Computed values

* ordered Sn0.5Ge0.5Te (R3m): DFT (r2SCAN) electronic permittivity 40.04
* wurtzite zinc monoxide: DFT (r2SCAN) electronic permittivity 4.35; vs experimental value: electronic permittivity = 3.7
* LiSbP2Se6 (P21): DFT (r2SCAN) electronic permittivity 7.13, lowest optical vibration at Γ -17 cm⁻¹, highest vibration at Γ, with the longitudinal shift 529 cm⁻¹
* RbAlF4 (P4/mmm): DFT (r2SCAN) electronic permittivity 2.01
* magnesium hexafluorogermanate (R-3): DFT (r2SCAN) electronic permittivity 2.00, lowest optical vibration at Γ 119 cm⁻¹, highest vibration at Γ, with the longitudinal shift 715 cm⁻¹
* ScBiB2S6 (R-3): DFT (r2SCAN) electronic permittivity 8.14
* SnK2As2S6 (P-3): DFT (r2SCAN) electronic permittivity 5.59, lowest optical vibration 64 cm⁻¹, highest vibration at Γ, with the longitudinal shift 404 cm⁻¹, frequency of K in step with its own copies 106 cm⁻¹
* Hf3SrRa2O9 (P63/mmc): DFT (r2SCAN) electronic permittivity 4.12, lowest optical vibration at Γ -103 cm⁻¹, highest vibration at Γ, with the longitudinal shift 825 cm⁻¹
* WBiYO6 (C2): DFT (r2SCAN) electronic permittivity 4.93, lowest optical vibration at Γ 5 cm⁻¹, highest vibration at Γ, with the longitudinal shift 904 cm⁻¹
* LaBaCsF6 (I4mm): DFT (r2SCAN) electronic permittivity 2.32, lowest optical vibration 53 cm⁻¹, top vibration frequency 375 cm⁻¹
* AlNaSiO4 (P21/c): DFT (r2SCAN) electronic permittivity 2.26
* CeZr2N4 (R-3m): DFT (r2SCAN) electronic permittivity 10.48, lowest optical vibration 95 cm⁻¹, highest vibration at Γ, with the longitudinal shift 691 cm⁻¹, largest principal refractive index 3.29, largest principal Born charge of Zr 5.20 e
* Nd14Ti15O39S12 (C2): DFT (r2SCAN) electronic permittivity 5.98, lowest optical vibration 33 cm⁻¹, highest vibration at Γ, with the longitudinal shift 1026 cm⁻¹, largest principal Born charge of Ti 9.24 e, largest principal refractive index 2.46
* rubidium aluminium molybdate (P-3m1): hybrid DFT (HSE06) electronic permittivity 2.70, lowest optical vibration at Γ 35 cm⁻¹, highest vibration at Γ, with the longitudinal shift 1040 cm⁻¹
* NiSi3P4 (I-42m): DFT (r2SCAN) electronic permittivity 15.93
* beryllium difluoride (P6/m): DFT (r2SCAN) electronic permittivity 1.54
* TlMgCl3 (P63/mmc): DFT (r2SCAN) electronic permittivity 3.49
* NbRbO2 (P63/mmc): hybrid DFT (HSE06) electronic permittivity 8.10, lowest optical vibration at Γ 66 cm⁻¹, highest vibration at Γ, with the longitudinal shift 669 cm⁻¹
* WRb4O5 (Cm): DFT (r2SCAN) electronic permittivity 2.71, lowest optical vibration at Γ -34 cm⁻¹, highest vibration at Γ, with the longitudinal shift 866 cm⁻¹
* potassium bismuth disulfide (R-3m): DFT (r2SCAN) electronic permittivity 6.91, lowest optical vibration at Γ 61 cm⁻¹, highest vibration at Γ, with the longitudinal shift 271 cm⁻¹, mean frequency of the polar vibrations 69 cm⁻¹
* ScAcO3 (Pnma): DFT (r2SCAN) electronic permittivity 4.51, lowest optical vibration at Γ 68 cm⁻¹, highest vibration at Γ, with the longitudinal shift 682 cm⁻¹, mean frequency of the polar vibrations 163 cm⁻¹
* HfZnF6 (P312): DFT (r2SCAN) electronic permittivity 2.30, lowest optical vibration at Γ 109 cm⁻¹, highest vibration at Γ, with the longitudinal shift 630 cm⁻¹
* K2TiO3 (Cmcm): DFT (r2SCAN) electronic permittivity 3.14
* MgK2Cl4 (P21): DFT (r2SCAN) electronic permittivity 2.27, lowest optical vibration at Γ 47 cm⁻¹, highest vibration at Γ, with the longitudinal shift 413 cm⁻¹